## monoclinic C2H8Li2N8O8 [C2/c]
r2SCAN+rVV10 results
electrons per atom (filled shells, H 1s): 0.4
band centre from the valence band top (filled shells, H 1s): -7.44 eV

## La3MnBi5 [P63/mcm]
r2SCAN+rVV10 results
sizes of spin moments (with spin-orbit coupling, Mn): 4.21 μB
net spin moment (with spin-orbit coupling): 4.06 μB per formula unit